Computed values

At the DFT (r2SCAN) level, a Fe2Ga5N7(100) slab [No. 44] shows an adsorption energy of the undissociated CH4 molecule with the r²SCAN meta-GGA of -0.16 eV.
According to DFT (r2SCAN), a TiSi39C40(010) slab [No. 6] has an adsorption energy of the undissociated CH4 molecule with the r²SCAN meta-GGA of -0.09 eV.
According to DFT (r2SCAN), an YbIrGa(210) slab [No. 62] has an adsorption energy of the undissociated CH4 molecule with the r²SCAN meta-GGA of -0.23 eV.
At the DFT (r2SCAN) level, the (112) surface of Sr5Ge3 [P4/ncc] shows an adsorption energy of the undissociated CH4 molecule with the r²SCAN meta-GGA of -0.15 eV.